Simulation summary

With MACE-MPA-0 (machine-learned potential), we obtain for OsOBrCl (#15) (remark: doubtful: it includes the strain energy of another functional's geometry) a mixing enthalpy with respect to Immm OsOCl2 and Immm OsOBr2 of -5.569 meV atom⁻¹.